{"formula": "monoclinic HfO2", "case": "Rh in an interstitial position, N↑ − N↓ equivalent to 0 μB at q = +3 and 1 μB at q = +2", "xc": "HSE06", "remark": "a lower electronic state was found; from an extrapolated curve; such barriers missed their lab check, and real ones can be far lower", "ΔE_b for electron capture, q = +3 (classical, from potential energy curves along the configuration coordinate) [eV]": 0.85}